Calculated properties

* Mg2Hg2SSe3 (space group P3m1): MACE-MPA-0 (machine-learned potential) bulk modulus 44 GPa
* tetragonal Mg4P2O (space group I4/mmm, No. 139): DFT-PBEsol bulk modulus 88 GPa
* ScRh2Pt (space group P4/mmm): BEEF-vdW bulk modulus 181 GPa
* hexagonal RuMoGe (space group P-6m2, No. 187): DFT-HSE06 bulk modulus 266 GPa
* orthorhombic Bi3Ca2 (space group Immm, No. 71): PET-OMat-S (machine-learned potential) bulk modulus 38 GPa
* Sr4Ir4AlSnSi2 (space group I4mm): MACE-MPA-0 (machine-learned potential) bulk modulus 42 GPa
* NbRu2 (space group Fd-3m): DFT-PBEsol bulk modulus 281 GPa
* cubic AlIrHfSr (space group F-43m, No. 216): PET-OMat-S (machine-learned potential) bulk modulus 108 GPa
* rocksalt CdSe: DFT-r2SCAN bulk modulus 71 GPa; vs experiment: bulk modulus = 74 GPa (6-coordinate, high-pressure phase)
* Hf3ZrPd2 (space group P4mm): DFT-PBEsol bulk modulus 145 GPa
* tetragonal Ca2NaSbO (space group P4/mmm, No. 123): MACE-MPA-0+D3(BJ) (machine-learned potential) bulk modulus 61 GPa
* hexagonal AuRbI2 (space group P63/mmc, No. 194): PET-OMAD-S (machine-learned potential) bulk modulus 10 GPa